r2SCAN+rVV10 gives P42/nmc tetragonal Hf0.5Zr0.5O2:(Y,H), Y on 3.12% of cation sites, H on 1.56% of anion sites (no applied stress, one SQS realization with cell contents Zr16Hf15YO63H) an average volume per cation of 33.38 Å^3.
PBEsol on r2SCAN geometries gives interstitial Ru in amorphous Ta50C25N25 (initial guess: largest voids, structure relaxed, mean across sites) (remark: the same calculation in r2SCAN missed its lab check; a learned potential made the glass; the glass settled further at some sites; single hops understate the barrier to diffusion) a smallest single-jump activation barrier of 2.03 eV and a solution energy at the saddle point of the lowest-barrier hop, relative to bulk Ru of 2.14 eV.
RPBE//r2SCAN+rVV10 gives the reaction AlMe2* → AlMe* + Me* (further dissociation; following AlMe3 → AlMe2* + Me*; the grafted Al is bonded to three Ru of the surface) on adsorbate-free Ru(0001) (in-plane supercell area 1.01 nm²) (remark: not checked against measurements; a higher saddle may lie on the way; a ligand had already left the adsorbed group, unlike in the equation; the starting fragment isn't quite the equation's; the surface rearranged as it relaxed) an energy barrier of 1.35 eV.
B2GP-PLYP-D3(BJ)//ωB97X-D3(BJ) gives gaseous InMe(NH2) (name: amido(methyl)indium) (remark: not checked against measurements) an ionisation energy (vertical) of 7.30 eV, an adiabatic ionization potential of 6.20 eV and an electron affinity (vertical) of 1.04 eV.